Calculated properties

BaGaAlTe4 [P4/nbm], (100) surface plane, 8.4 Å film by r2SCAN+D4 -> calculated smallest direct gap 2.077 eV
Li4OBr2 [I4/mmm], (100) surface plane, 3.9 Å film by DFT-r2SCAN -> surface energy 0.38 J/m2
NiHgF6 [R-3], neutral Li interstitial, 32-atom cell by DFT-r2SCAN -> net spin moment of the cell 1 μB, largest spin moment on one atom 0.351 μB
iridium pernitride (IrN2) [P2_1/c], (001) surface plane, 9.3 Å film by DFT-PBEsol -> work function 5.08 eV
Au4Ag [I4/mmm], neutral V_Au (next to 12 Au), 25-atom cell by DFT-PBEsol -> density of states within about 0.4 eV of the Fermi level 0.260 states/eV per atom
Y2HfN3 [I4/mmm] by DFT-HSE06 -> density of states within about 0.2 eV of the Fermi level 0.157 states/eV per atom
tetragonal perovskite strontium hafnate, C_O (6-fold site), 1 in 18 by DFT-PBEsol -> net spin moment of the cell 2 μB, largest spin moment on one atom 1.060 μB
AuAg4 [I4/m], (110) surface, 9.1 Å film by DFT-PBEsol -> work function 4.33 eV
ZrNbRu2 [P4/mmm] by r2SCAN+SOC -> density of states within about 0.4 eV of the Fermi level 0.930 states/eV per atom
Cu2CdGeSe2Te2 [Fmm2], Br_Te, 1 in 8 by DFT-r2SCAN -> lattice constant a 8.308 Å, lattice constant b 8.414 Å, lattice constant c 11.82 Å, mean distance from the doped site to its 4 nearest neighbours 2.730 Å, change in volume per atom 0.004 %
HfTa2Ge2 [P4/mbm], Ga_Ge, 1 in 12 by PET-MAD-S 1.6 (machine-learned potential) -> substitution energy -0.04 eV
Heusler TiCo2Al, (110) surface plane, 8.1 Å film by DFT (LDA) -> work function 4.87 eV
PtN2 [Pa-3], W substituting for Pt, 1 in 8 by DFT-HSE06 (remark: doubtful: it includes the strain energy of another functional's geometry) -> substitution energy 1.38 eV
Sn4Bi2P [R-3m], (10-11) surface plane, 7.4 Å film by r2SCAN+rVV10 -> calculated band gap 0.00 eV
CoAgCu2 [R3m], (11-20) surface plane, 3.9 Å film by DFT-PBEsol -> surface energy 1.65 J/m2
Cs2TaF2Br4 [C2/m], (110) surface, 12.2 Å film by r2SCAN+rVV10+SOC -> density of states within about 0.2 eV of the Fermi level 0.535 states/eV per atom
CoPtNi2Al4 [P4mm], (110) surface plane, 4.1 Å film by DFT-r2SCAN (remark: doubtful) -> density of states within about 0.2 eV of the Fermi level 0.451 states/eV per atom, spin polarisation near the Fermi level -4.86 %
PdNi2Si2 [P4/mbm] by PET-OMat-S (machine-learned potential) -> shear modulus (Hill average) 67.68 GPa, Young's modulus (Hill average) 181.0 GPa, elastic constant C11 291.9 GPa, elastic constant C12 135.9 GPa, elastic constant C13 140.9 GPa, elastic constant C33 254.5 GPa
Fe2CoPd3 [P4/mmm] by v2-sregTM -> net moment 1.49 μB/atom
InSb2S4F, Ge substituting for Sb (5-fold site) in a sheet, 1 in 8 by r2SCAN+D3(BJ)-ATM (remark: doubtful) -> ionization energy 5.66 eV
Hf2PdCu2 [P4/mbm], (100) surface, 6.8 Å film by r2SCAN+D3(BJ)-ATM -> work function 3.83 eV
HfTaNi6 [P-6m2], neutral V_Ni (site 2 of 2), 24-atom cell, from the pure elements by DFT-PBEsol -> defect formation energy 1.94 eV
SrIr4In6 [I-42m], (001) surface plane, 15.0 Å film by optB88-vdW -> calculated band gap 0.00 eV
Sb4As2Se3 [C2/m] by SevenNet-l3i5 (machine-learned potential) (remark: doubtful: it relaxed to a cell whose proportions differ from the given one's by over 8%) -> shear modulus (Hill average) 9.48 GPa, Young's modulus (Hill average) 24.25 GPa, Poisson's ratio (Hill average) 0.279, longitudinal speed of sound in a polycrystal 2.416 km/s, transverse speed of sound in a polycrystal 1.337 km/s, elastic Debye temperature 142.1 K